Computed values

Crystal & Space group & Method & Result \\
\hline
La₂CuN₂F₂ & I4/mmm & r2SCAN meta-GGA & shear modulus 60.7 GPa; Young's modulus 157 GPa; Poisson ratio 0.29; density 6.48 g/cm³; hydrostatic bulk modulus 126 GPa; universal anisotropy index 0.41 \\
BaNiAl₄ & Cmcm & r2SCAN meta-GGA & bulk modulus 60 GPa \\
CaFe₂Si₂ & I4/mmm & r2SCAN meta-GGA & mean Bader basin volume (Ca) 12.5 Å³; mean Bader basin volume (Fe) 14.0 Å³; mean Bader basin volume (Si) 19.3 Å³ \\
BaSi2 & P6/mmm & r2SCAN meta-GGA & interband ε2 (3 eV) 10; interband ε2 (5 eV) 7.8 \\
NiGeP₃ & Cc & r2SCAN meta-GGA & plasma frequency 3.72 eV; rms Fermi velocity 5.17 ×10⁵ m/s; resistivity times mean free path 20.0 ×10⁻¹⁶ Ω m²; lowest plasma frequency 2.87 eV; highest plasma frequency 4.32 eV; resistivity times mean free path along best axis 15.2 ×10⁻¹⁶ Ω m² \\
Zn3Ga4Al & R-3m & r2SCAN meta-GGA & electrons per atom (filled shells, Zn 3d) 9.9; band centre from the Fermi level (filled shells, Zn 3d) -7.73 eV; electrons per atom (filled shells, Ga 4s) 1.5; band centre from the Fermi level (filled shells, Ga 4s) -5.83 eV; electrons per atom (filled shells, Ga 4p) 2.4; band centre from the Fermi level (filled shells, Ga 4p) -3.72 eV \\
TlYCl₄ & C2/c & r2SCAN+rVV10 & nearest neighbours (Y–Cl) 2.56 Å; nearest neighbours (Tl–Cl) 3.11 Å \\
KTlTeO₃ & P3̄ & r2SCAN meta-GGA & hole mass (in the ab plane) 5.6 m_e; hole mass (along c) 0.60 m_e \\